Simulation summary

SiClF3 adsorbed on Ni-terminated δ-Ni2Si(100) (axes b < a < c) / optB88-vdW//rev-vdW-DF2 (remark: the same calculation in rev-vdW-DF2 missed its lab check on binding energies) / Gibbs adsorption energy within the harmonic approximation at 200 °C and 10 Pa 0.64 eV / Gibbs adsorption energy within the harmonic approximation at 300 °C and 10 Pa 0.88 eV / Gibbs adsorption energy within the harmonic approximation at 400 °C and 10 Pa 1.11 eV